First-principles data

At the HSE level, substitutional Be on the C site (Be_{C}) in beta-silicon carbide (neutral charge state, spin magnetic moment 2 μ_B) (remark: from a small supercell, whose images affect the defect strongly) shows a distance between Be and its nearest Si neighbour of 2.01 Å, a k_stretch(Be–Si) for the nearest Si of 12.2 eV/Å², a separation of beryllium from its 2nd nearest neighbouring silicon atom of 2.02 Å, a bond-stretching force constant between beryllium and its 2nd closest silicon atom of 9.7 eV/Å², a Be–Si distance (3rd to 4th nearest Si atoms) of 2.06 Å and a Be–Si bond-stretching force constant k (3rd–4th closest Si atoms) of 9.3 eV/Å².